crystal & symmetry & case & functional & density of states within about 0.4 eV of the Fermi energy [states/eV per atom] \\
\hline
Nb$_{12}$Al$_3$Sn & Pmmm, #47 & neutral vacant aluminum site ($\mathrm{Va_{Al}}$) (site 1 of 2), 32 atoms/cell & HSEsol & 0.914 \\